Computed values

We ran WC on Mg₂IrSi₂ (P4/mbm) and found that its near-Fermi-level density of states (DOS, window half-width ≈ 0.2 eV) is 0.160 states/eV per atom.
We ran MACE-MPA-0 (machine-learned potential) on Fe₃PdPtNi₂ (P-1) and found that its vt (polycrystal) is 2.491 km/s and its θD from the mean sound velocity is 354.2 K.
When ScFe₄As₂(100) surface (P4₂/mnm) (d_slab = 10.4 Å) is calculated with CHGNet 0.3.0 (machine-learned potential), the surface formation energy is 0.84 J/m^2.
We ran hybrid DFT (HSE06) on Si substituting for O (next to 2 Sn) in La2Sn2O7 (Fd-3m) (1 in 28) and found that its ΔE_sub is 9.32 eV.
When HfZr4MoN6 (Pm) is calculated with DFT (r2SCAN), the near-Fermi-level density of states (DOS, window half-width ≈ 0.4 eV) is 0.381 states/eV per atom.
We ran r2SCAN0 on the Mn_Zn defect in LiNbO3-type ZnGeO₃ (1 of 8 replaced) and found that its calculated largest energy gap near the Fermi level is 3.747 eV, its calculated occupied-unoccupied gap is 3.747 eV, its total spin magnetic moment of the cell is 5 μ_B and its maximum site-projected spin moment is 4.348 μ_B.
We ran vdW-DF2 on CdZn3SeS2Te (Imm2) (remark: doubtful: it includes the strain energy of another functional's geometry) and found that its E_mix (ref. CdZn₃Se₃Te and CdZn₃S₃Te, both Imm2) is 0.835 meV/atom.
When a neutral N vacancy (site 4 of 4) in Ga5AlN6 (Pmm2) (48-atom cell) is calculated with r2SCAN+D4, the total spin magnetic moment of the cell is 0.996 μ_B and the maximum site-projected spin moment is 0.043 μ_B.
When the V_O⁰ defect (3-fold site) in BiFeAl₂O₆ (R3) (40-atom supercell) is calculated with hybrid DFT (HSE06) (remark: not the ground state; doubtful: a label or description may not fit the structure that was computed), the calculated largest energy gap near the Fermi level is 1.125 eV, the calculated occupied-unoccupied gap is 0.446 eV, the total spin magnetic moment of the cell is 18 μ_B and the maximum site-projected spin moment is 4.155 μ_B.
We ran MS-PBEl on a thin (001)-oriented layer of ZrIr₂Si (film thickness ~10 Å, plane indexed on the ordered lattice, Ru replacing the outermost Ir atoms) and found that its near-Fermi-level density of states (DOS, window half-width ≈ 0.2 eV) is 0.752 states/eV per atom.
We ran DFT (r2SCAN) on a thin (010)-oriented layer of Ni₂SnSb (film thickness ~10 Å, plane indexed on the ordered lattice, Au replacing the outermost Sn atoms) and found that its work function φ is 4.83 eV.
We ran DFT (PBEsol) on LaAu₂In (P6₃/mmc) and found that its softest optical mode frequency at q = 0 (negative if unstable) is 35.05 1/cm.
When the Sn_Co defect in Mg₂CrCo₃S₈ (R-3m) (1 of 6 replaced) is calculated with PBEsol+DMFT (remark: not the ground state), the maximum long-time d-shell magnetic moment in the paramagnetic phase is 3.076 μ_B and the max. instantaneous d moment is 3.288 μ_B.
When SrN(010) surface (C2/m) (d_slab = 9.3 Å) is calculated with DFT (r2SCAN), the work function φ is 1.95 eV.
We ran hybrid DFT (HSE06) on the Inᵢ⁰ defect in In₂Te (P-3m1) (54-atom supercell) (remark: doubtful) and found that its near-Fermi-level density of states (DOS, window half-width ≈ 0.4 eV) is 0.260 states/eV per atom.
When SrAg₂BiF₈ (P-1) is calculated with r2SCAN+SOC, the near-Fermi-level density of states (DOS, window half-width ≈ 0.4 eV) is 0.488 states/eV per atom.